Simulation summary

Experiment gives Cr2S3 (β, R-3) an ordered moment of 1.72 μB (for Cr, 4.2 K, Cr I site). DFT-r2SCAN gives chromium sesquisulfide (Cr₂S₃) in R3̄c a m(Cr) of 2.79 Bohr magnetons and a m(S) of -0.09 Bohr magnetons.
DFT-r2SCAN predicts that MoFe₄Ni₁₅ in P4/mmm has a m(Mo) of 0.31 Bohr magnetons.
DFT-r2SCAN predicts that Ti2FeCoSb2 in R3m has a m(Fe) of 1.85 Bohr magnetons and a m(Co) of 0.05 Bohr magnetons.
DFT-r2SCAN predicts that Co₂NiZnN in P4/mmm has a m(Co) of 1.34 Bohr magnetons, a m(Ni) of 0.32 Bohr magnetons, a m(Zn) of -0.05 Bohr magnetons and a m(N) of 0.13 Bohr magnetons.
r²SCAN+rVV10 predicts that CsEuAsS₃ in P2₁/c has a m(Eu) of 6.82 Bohr magnetons.
DFT-r2SCAN predicts that Cs₂MnRhH₆ in P3̄m1 has a m(Rh) of 0.28 Bohr magnetons.
r²SCAN+U predicts that CaMnO(AsO₄) in P2₁2₁2₁ has a m(Mn) of 3.29 Bohr magnetons.
DFT-r2SCAN predicts that FeIr6Ga in P4/mmm has a m(Fe) of 3.21 Bohr magnetons.
DFT-r2SCAN predicts that Mg₂Ni₂RuZn₅ in P4/mbm has a m(Ni) of 0.11 Bohr magnetons and a m(Ru) of 0.92 Bohr magnetons.
r²SCAN+rVV10 predicts that VMoSe₂S₂ in P6̄m2 has a m(V) of 0.97 Bohr magnetons and a m(S) of -0.08 Bohr magnetons.
r²SCAN+rVV10 predicts that Y₂Sc₂BiSb in I4mm has a m(Sc) of 0.64 Bohr magnetons, a m(Bi) of -0.03 Bohr magnetons and a m(Sb) of -0.04 Bohr magnetons.
r²SCAN+rVV10 predicts that C22H19CuN3O5S in P1 has a m(Cu) of 0.64 Bohr magnetons.
DFT-r2SCAN gives NbMnRh2 in P4/mmm a m(Nb) of -0.34 Bohr magnetons, a m(Mn) of 3.79 Bohr magnetons and a m(Rh) of 0.24 Bohr magnetons.
DFT-r2SCAN predicts that MnNi₄Zn in P1̄ has a m(Mn) of 3.52 Bohr magnetons and a m(Zn) of -0.03 Bohr magnetons.
DFT-r2SCAN predicts that Sr₃RhTi₂O₉ in P4/mmm has a m(Rh) of 0.59 Bohr magnetons.
r²SCAN+rVV10 predicts that Pu₃Sb in Pm3̄m has a m(Pu) of 5.63 Bohr magnetons and a m(Sb) of -0.18 Bohr magnetons.